DFT results

formula; symmetry; functional; remark; B0 [GPa]
Ag9Cu; C2/m; EAM (force field); -; 109
BaScAs; P4/nmm; PBEsol; -; 24
Ba2SrZn3O6; C2; PBEsol; -; 94
Mg2SeTe; P3m1; PBEsol; -; 41
Pt2SeS; P4/mmm; BEEF-vdW; -; 123
TiCo6Si6; P6/mmm; PBEsol; -; 224
Pt5Zn2Al; Pbam; PBEsol; -; 222
Fe2Co2Pd4As3P; Fmm2; r2SCAN; -; 172
La2PdPtGa4Al8; I4/mmm; PET-MAD-S 1.6 (machine-learned potential); -; 86
Zr3Pt3ZnAl2; Amm2; PET-OMat-S (machine-learned potential); -; 147
double perovskite La2NiTiO6; -; PBEsol; -; 170
Zr4PtSi; P4/mcc; PBEsol; -; 141
Mg4AlSn; P4/mmm; PBEsol; -; 42
CoPd3Zr2Si4; C222; PET-OMat-S (machine-learned potential); -; 160
ScPt3Ga3; R-3; MACE-MPA-0 (machine-learned potential); -; 123
Ag5Pd3Al; Imm2; MACE-MPA-0 (machine-learned potential); -; 103
Sr2La3ScSn2O12; R3; MACE-MPA-0 (machine-learned potential); -; 113
Y6BSe3S2; C2/m; PBEsol; -; 88
Hf2Ti4PdSb; Pm; PBEsol; -; 133
HfNbNiSi2; C2/m; MACE-MPA-0 (machine-learned potential); -; 181
MgLaRu; P-62m; PBEsol; -; 77
Au4Ag3Al; P4/mmm; EAM (force field); doubtful: it relaxed to a cell whose proportions differ from the given one's by over 8%; 131
Cs2YbBr3Cl; Immm; r2SCAN; -; 19
VNi4Ga; P-1; PET-OMat-S (machine-learned potential); -; 181
Cs2Na2SeTe; P4mm; PET-OMat-S (machine-learned potential); -; 15
MgZrIrIn; F-43m; MACE-MPA-0 (machine-learned potential); -; 147
Rb2CaZn2Se3S; Cm; r2SCAN; -; 28
Y2InN; Cmcm; PET-MAD-S 1.6 (machine-learned potential); -; 85
Hf3Sc3Ru4Ni2; I4/mmm; r2SCAN; -; 166
TiMnFeCo; F-43m; PBEsol; -; 210
Pd7Au5; C2/m; MACE-MPA-0 (machine-learned potential); -; 145
Sc2PdCu2; I4/mmm; PET-OMat-S (machine-learned potential); -; 104